Computed values

| crystal | symmetry | case | method | ionization potential [eV] |
|---|---|---|---|---|
| Ca₂TiO₄ | No. 70 | (001) face, terminated by 2 O over Ca₂Ti, from the bulk band edges | hybrid DFT (HSE06) | 7.59 |
| Mg₂(BO₃)F | No. 62 | (111) face, terminated by half a layer of Mg₂B₂O₆ over F, from the bulk band edges | hybrid DFT (HSE06) | 7.70 |
| Ag2TeO3 | P21/c | (100) surface, ending in Ag2O over TeO, from the bulk band edges | DFT (r2SCAN) | 5.21 |
| BaSnF₆ | No. 148 | (145̄0) face, terminated by F (out of BaSnF₂) over half a layer of F, half a layer of F, BaSnF (out of BaSnF₂) and 2 F, from the bulk band edges | DFT (r2SCAN) | 10.01 |
| triple perovskite Ba₃CoNb₂O₉ | - | (0001) face, terminated by half a layer of Co over BaO₃, from the bulk band edges | r²SCAN+U | 3.97 |
| H-type La₂Si₂O₇ | No. 2 | (100) face, terminated by O over Si, O, LaO, La, 6 O, LaSi, 2 Si and O, from the bulk band edges | hybrid DFT (HSE06) | 8.21 |
| Bi₂WO₆ | No. 12 | (010) face, terminated by Bi₂WO₆ over Bi₂WO₆, from the bulk band edges | DFT (r2SCAN) | 6.62 |
| CdSiN₂ | No. 122 | (102) face, terminated by N over Cd₂Si₂N₂, from the bulk band edges | DFT (r2SCAN) | 6.04 |
| Li8PbO6 | R-3 | (2-1-16) surface, ending in O over Li3O2, from the bulk band edges | DFT (r2SCAN) | 5.45 |
| CoSc₇I₁₂ | No. 148 | (112̄0) face, terminated by I over I, I and Sc, from the bulk band edges | r²SCAN+rVV10 | 4.52 |
| Mg6Se5S | C2/m | (111) surface, ending in Mg2Se2 over Mg2SeS, from the bulk band edges | DFT (r2SCAN) | 5.42 |
| Cu₂InGaTe₂Se₂ | No. 5 | (110) face, terminated by Te over In, from the bulk band edges | hybrid DFT (HSE06) | 5.16 |
| AuP₁₀ | No. 2 | (1̄11) face, terminated by Au₂P over 2 P, from the bulk band edges | hybrid DFT (HSE06) | 5.10 |
| Zn₂InPN₄ | No. 31 | (010) face, terminated by Zn₂N₂ over N, from the bulk band edges | DFT (r2SCAN) | 5.47 |
| gamma-MnP₄ | - | (010) face, terminated by 2 P over P, from the bulk band edges | hybrid DFT (HSE06) | 5.68 |
| MgNiO₃ | No. 148 | (101̄4) face, terminated by O over 2 O, from the bulk band edges | hybrid DFT (HSE06) | 8.52 |
| Sc2CrF8 | C2/m | (111) surface, ending in F over F and F, from the bulk band edges | hybrid DFT (HSE06) | 6.00 |
| Ru₂CrGe | No. 225 | (111) face, terminated by half a layer of Ru over Cr, from the bulk band edges | DFT (r2SCAN) | 3.83 |
| Te₃SeO₈ | No. 2 | (101) face, terminated by O over O, Se, O, Te (out of Te₂O), TeO (out of Te₂O), 2 O, O, O and Te, from the bulk band edges | hybrid DFT (HSE06) | 7.04 |
| ZnMnAl4Se8 | P-4 | (110) surface, ending in MnAlSe2 (out of ZnMnAl2Se4) over Al2Se4, from the bulk band edges | hybrid DFT (HSE06) | 7.15 |
| CaAg₂(CO₃)₂ | No. 148 | (011̄5) face, terminated by O over O and O, from the bulk band edges | DFT (r2SCAN) | 5.61 |
| CaSb₂F₈ | No. 12 | (201̄) face, terminated by F over F, from the bulk band edges | r²SCAN+rVV10 | 6.55 |
| Y₂MgSe₄ | No. 227 | (110) face, terminated by half a layer of YSe₂ over YMgSe₂, from the bulk band edges | hybrid DFT (HSE06) | 6.48 |
| scheelite-type LiScF₄ | - | (112) face, terminated by F over F and F, from the bulk band edges | hybrid DFT (HSE06) | 10.72 |